{"formula": "amorphous InGaZnO4 (a-InGaZnO4)", "case": "Zn atom (neighbours O at 1.96, 2.00, 2.01 and 2.07 Å; nearest metal In at 2.95 Å; 2.26 Å from the defect) at an O vacancy holding one H (charge 0; as H on metal; the missing O was bonded to 2 In, 1 Ga and 1 Zn; nearest metals Ga at 2.1 Å, In at 2.2 Å, Zn at 2.3 Å, In at 2.3 Å and Zn at 3.3 Å)", "xc": "HSE06 on r²SCAN geometries", "remark": "not checked against measurements; a learned potential made the glass; the structure isn't a minimum in HSE06; it may ionize in a larger cell; the isotropic part lacks core polarization; this form is never the stable one in HSE06", "isotropic ⁶⁷Zn hyperfine coupling [MHz]": 22.4, "principal ⁶⁷Zn hyperfine value (smallest in size) [MHz]": 19.0, "principal ⁶⁷Zn hyperfine value (middle in size) [MHz]": 19.7, "principal ⁶⁷Zn hyperfine value (largest in size) [MHz]": 28.4}